Simulation summary

We ran an optimally tuned hybrid (PBE-based, with a spin-orbit correction) on Ga2Al4O9 in C2/m and found that its calculated smallest vertical gap minus fundamental gap at the optimally tuned hybrid level is 0.09 eV. When YPb₃ intermetallic in #221 is calculated with r²SCAN, the magnetic moment is 0.00 μB per atom. When the hafnium selenide Hf₂Se₃ in #9 is calculated with r²SCAN, the volume per atom is 22.6 Å^3/atom. We ran r²SCAN, at 300 K with vibrations on epsilon-FeSi and found that its r2SCAN volume at 300 K including vibrational effects is 11.09 Å^3/atom. When bixbyite-type Zr₂ON₂ in #73 is calculated with r²SCAN+rVV10, the bulk modulus B is 220 GPa. We ran Boltzmann transport at a constant relaxation time (r²SCAN's bands fitted to HSE06's, with spin-orbit coupling) on SiTeS in #14 (temperature: 600, bands: hse06, doping: 19) and found that its n-type Seebeck coefficient S (10¹⁹ cm⁻³, 600 K, CRTA) is -459 uV/K, its electron inertial (conductivity) effective mass at 600 K for n = 10¹⁹ cm⁻³ is 0.91 m₀, its electron Fermi-surface complexity factor (carrier density 10¹⁹ cm⁻³, T = 600 K) is 2.7, its power factor S²σ at optimal electron doping at 600 K for a relaxation time of 10 fs is 25.9 μW/(cm K²), its doping-optimised n-type power factor along the most favourable axis at 600 K for a 10 fs scattering time is 39.1 μW/(cm K²) and its ratio of the maximum n-type power factor along the best axis to the worst-axis power factor at the same carrier concentration and 600 K is 17.7. When distorted infinite-layer CaFeO₂ is calculated with r²SCAN+U, the E_form is -2.35 eV atom⁻¹. We ran B3LYP on AgCd2AlO4 in I-42m and found that its magnetic moment is 0.00 μB per atom. When Er4C2O in R-3m is calculated with r²SCAN, the E_form is -1.37 eV atom⁻¹. We ran r²SCAN on ZrCuGe in Pnma and found that its volume per atom is 16.1 Å^3/atom. When the calcium cobalt nitride CaCoN in #131 is calculated with HSE, the calculated energy gap is 0.74 eV. We ran HSE on delafossite AgScO₂ and found that its calculated minimum direct band gap is 4.16 eV. We ran r²SCAN on the (001) face of Mn₃Zn₁₁ intermetallic in #71 and found that its work function Φ is 4.43 eV. When Ti₈C₃N₄ in #12 is calculated with r²SCAN, the energy relative to competing phases is 14 meV/atom, the E_coh per atom is 6.81 eV atom⁻¹ and the N(E_F) is 0.27 per eV per atom. We ran r²SCAN on the zinc selenide ZnSe and found that its maximum directional lattice thermal conductivity at 300 K from the Boltzmann transport equation with r2SCAN is 19.69 W/mK. When antiperovskite Ca₃BiN in #221 (temperature: 300, grain: 50, mass of: Bi, mass: 118.7) is calculated with Boltzmann equation in r²SCAN, with Bi's mass set to 118.7, the κ_l,avg (300 K, BTE, r2SCAN, mass of one element modified) is 6.87 W/mK, the largest principal value of the r2SCAN BTE lattice thermal conductivity tensor at 300 K with the mass of one element artificially altered is 6.87 W/mK, the κ_lat along the lowest-conductivity axis (T = 300 K, BTE, r²SCAN, mass of one atomic species changed) is 6.87 W/mK, the r2SCAN-BTE phonon thermal conductivity anisotropy factor (highest/lowest direction) at 300 K after changing the atomic mass of one element is 1.00, the κ_lat (avg., isotopically pure, 300 K, r2SCAN-BTE, mass of one element modified) is 6.98 W/mK and the average frequency-normalised phonon broadening at 300 K from Boltzmann transport in r2SCAN with a modified mass for one element is 1.83 %. When rock salt MgS is calculated with r²SCAN+rVV10, the calculated Kane energy at the minimum direct band gap is 15.73 eV. We ran r²SCAN+rVV10 on the (041) face of hafnium zinc nitride Hf₂ZnN in #63 and found that its specific surface energy is 2.32 J/m2. We ran Boltzmann equation in r²SCAN on the gadolinium vanadium oxide GdVO₄ in #88 and found that its relative coherence contribution to the lattice thermal conductivity at 300 K (BTE, r2SCAN) is 5.03 % and its average phonon linewidth-to-frequency ratio at 300 K from the Boltzmann transport equation with r2SCAN is 1.66 %. When the magnesium niobium oxide MgNb₄O₁₀ in #1 is calculated with HSE, the calculated energy gap is 1.26 eV. When V₂Al intermetallic in #139 is calculated with r²SCAN (remark: the magnetic order is undecided), the highest magnetic moment on any atom is 0.68 Bohr magnetons, the magnetization is 0.00 T, the abs(P(E_F)) is 0.00 % and the energy by which FM order is favored over the best competing order is -2 meV per magnetic atom. We ran Meep, on r²SCAN+rVV10 on the strontium bismuth oxide Sr₇Bi₂₃O₄₀ in #12 and found that its WGP extinction ratio at 365 nm is 6.2 dB and its TM transmittance of the wire-grid polarizer at 365 nm is 84 %. We ran r²SCAN+rVV10 on the cadmium aluminum bismuth telluride CdAlBiTe in #160 and found that its maximum directional lattice thermal conductivity at 300 K from the Boltzmann transport equation with r2SCAN is 6.44 W/mK. We ran HSE on CdSnGeAsP in #1 and found that its magnetic moment is 0.00 μB per atom.